W(110)-(2×1) with 0.5 ML of O in threefold hollow sites, surface W atom (bonded to O and 10 W, and to C of the adsorbate; 1.1 Å below the adsorbate-free surface's top heavy atom; one of 2 alike) beside the adsorbed product of the step InMe3 → InMe2* + Me*, coverage 0.88 per nm²
functional: PBEsol ΔSCF on r2SCAN+rVV10 geometries
remark: its lab check passed, but had no case like this; the product may have lower forms
W 4f7/2 binding energy (referenced to the Fermi level, calibrated to one measured line): 31.58 eV
W 4f7/2 chemical shift referenced to the substrate's own W 4f7/2 line: 0.18 eV